DFT results

| Formula | Space group | Case | Method | Remark | Result |
|---|---|---|---|---|---|
| hexagonal Hf₅NbN₆ | P6̄m2, no. 187 | v_{Nb}⁰, supercell of 48 atoms | r2SCAN | - | DOS near EF (about ±0.4 eV) 0.252 states/eV per atom |
| La2Rh2Zn | C2/c | - | HISS | - | calculated band-gap energy 0.00 eV |
| low-temperature chromium triiodide | - | 2D form, 1 layer thick | HSE06+D3(BJ) | - | ionization potential (IP) 6.41 eV |
| hexagonal CaRh₆Ge₃Sb | P6̄m2, no. 187 | Bᵢ⁰, supercell of 33 atoms | HSE06 | - | DOS near EF (about ±0.4 eV) 0.273 states/eV per atom |
| NaGaAs | C2/m | (001) surface, 7.1 Å film | vdW-DF-C09 | - | electron affinity (EA) 2.30 eV |
| triclinic RhBi₂(110) | - | thickness t = 9.7 Å | PBEsol | - | DOS near EF (about ±0.2 eV) 0.422 states/eV per atom |
| cubic WCr₃ | Fm3̄m, no. 225 | W_{Cr}⁰ (next to 8 Cr), supercell of 32 atoms | PBEsol | - | spin polarisation in the vicinity of the Fermi level -1.09 %; largest local magnetic moment (spin contribution) 0.209 μB |
| Mn₂AlSi | - | (100)-cut slab, ≈8-Å-thick layer, indices in the ordered crystal's lattice basis | HSE06 | doubtful | vacuum work function 4.33 eV |
| SrMg2Pd | Cmcm | neutral H interstitial, 32-atom cell, from the pure elements | r²SCAN+D3(BJ)-ATM+SOC | doubtful: it includes the strain energy of another functional's geometry | energy of formation -0.52 eV |
| tetragonal Pt₃CuAl₂(110) | P4/mmm, no. 123 | thickness t = 6.0 Å | PBEsol | - | vacuum work function 4.96 eV |
| InTeS | Cmcm | (010) surface, 13.8 Å film | mBEEF | doubtful: it includes the strain energy of another functional's geometry | surface energy σ 0.54 J/m2 |
| orthorhombic LaY₄P₅(100) | Immm, no. 71 | thickness t = 8.0 Å | EV93 | - | ionization potential (IP) 3.35 eV |
| orthorhombic Pt₃Au(110) | Pmmm, no. 47 | thickness t = 6.9 Å | EAM (force field) | - | surface energy σ 1.10 J/m2 |
| SiGe3C4 | Cm | neutral C vacancy (site 4 of 4), 32-atom cell, from the pure elements | r2SCAN | - | energy of formation 3.05 eV |
| orthorhombic ordered W₀.₅Mo₀.₅Te₂ | Cmm2, no. 35 | 2D form, 3L | LDA | - | electron affinity (EA) 4.04 eV |
| rhombohedral antimony | R3̄m, no. 166 | - | r²SCAN+D3(BJ) | doubtful | DOS near EF (about ±0.4 eV) 0.162 states/eV per atom |